bare Cu(111) versus amorphous Si3N4 with 4.3 NH2 and 4.3 NH per nm², initial uptake of MoF6 with no inhibitor, precursor at 10 Pa by transition-state theory on r2SCAN+rVV10 (no better than guessing on published processes) (remark: this method missed its lab check on sticking probabilities; first steps on ideal surfaces, not a film's selectivity; one patch of a glass that a learned potential made; the limits are for a further step that takes 1 s or no time; the slab has a lower form; this approach missed its lab check on selectivity) => lower limit of log10 of the uptake-rate ratio Cu(111)/Si3N4 at 250 °C -7.4, lower limit of log10 of the uptake-rate ratio Cu(111)/Si3N4 at 400 °C -8.2, lower limit of log10 of the uptake-rate ratio Cu(111)/Si3N4 at 550 °C -8.5, upper bound on log10 of the uptake-rate ratio, Cu(111) to Si3N4, at 250 °C 0.2, upper bound on log10 of the uptake-rate ratio, Cu(111) to Si3N4, at 400 °C 1.0, upper bound on log10 of the uptake-rate ratio, Cu(111) to Si3N4, at 550 °C 1.7